Zr2IrSi2 (Immm) by TPSS (remark: doubtful: the average over energy may be far from the value at the Fermi level itself, and can even change the other way) → DOS within ~0.2 eV of EF 0.547 states/eV per atom
TiNbInC (No. 164) by DFT-r2SCAN → DOS within ~0.2 eV of EF 0.318 states/eV per atom, isotropic shear modulus μ (Hill approximation) 107.2 GPa, Hill Young's modulus EH 260.9 GPa, C11 308.3 GPa, C12 77.49 GPa, C13 84.23 GPa